Computed values

## (110)-oriented Cu2IrNi surface (P4mm), 3.7 Å film
LDA results
net magnetic moment: 0.2 μB/atom

## (110)-oriented FeMgPtRh surface (F-43m), 8.6 Å film
HISS results
remark: doubtful: the cells may be in different spin or electronic states, so their differences needn't come from the stated change
net magnetic moment: 1.1 μB/atom

## (11-20)-oriented Co6NiPd surface (P3m1), 3.8 Å film
r²SCAN+rVV10 results
net magnetic moment: 1.7 μB/atom

## CoGePr (P4/nmm)
r²SCAN results
net magnetic moment: 0.8 μB/atom

## (100)-oriented CCl2Eu2N2 surface (C2/m), 14.2 Å film
HSE12 results
net magnetic moment: 2.0 μB/atom

## (10-10)-oriented O6Ti2W surface (P-31m), 4.3 Å film
r²SCAN results
net magnetic moment: 0.2 μB/atom

## (11-20)-oriented NiO6RuSr surface (P312), 10.0 Å film
PBEsol results
net magnetic moment: 0.1 μB/atom

## FePt2, film, in (10-10) orientation,, about 15 Å thick, with Os for the outermost Fe
PBEsol results
net magnetic moment: 1.0 μB/atom